Simulation summary

[r²SCAN on HSE06 geometries] monoclinic HfO2, N–Sr defect pair (N_O–Sr_Hf), charge +2, spin 1/2, on the O site with 3 Hf at a mean 2.08 Å, about C1 symmetry, nucleus: N with 2 O at 1.34 to 1.38 Å, 3 Hf at 2.44 to 2.91 Å and 1 Sr at 2.99 Å, part of the defect and with the most spin: quadrupolar coupling constant CQ for nitrogen-14 = 5.09 MHz, spin-up minus spin-down electron count in the atom's Voronoi cell = 0.666 electrons
[r²SCAN on HSE06 geometries] w-AlN, Si–vacancy defect pair (Si_Al–V_N), charge +1, spin 1/2, about Cs symmetry, nucleus: N with 1 Si at 1.79 Å and 3 Al at 1.92 to 1.95 Å, 1.79 Å from the atom with the most spin, mean of 2 alike: quadrupolar coupling constant CQ for nitrogen-14 = 1.04 MHz, spin-up minus spin-down electron count in the atom's Voronoi cell = 0.041 electrons